Computed values

aluminium antimonide in F4̄3m, No. 216, interstitial Cu at the core of the 30° Shockley partial dislocation with Sb core atoms, Burgers vector 1/6⟨112⟩, line along ⟨110⟩, glide plane (111), core structure: glide set, with its core atoms paired along the line, one defect per 17.5 Å of line / r2SCAN meta-GGA / shortest interatomic distance to Cu at the core in charge state -1 2.50 Å / Löwdin Q(Cu), core site, charge state -1 0.61 e / distance r from the core center, most stable site, charge state -1 1.3 Å / Voronoi excess volume, before segregation, of its most favourable core site at charge -1 3.1 %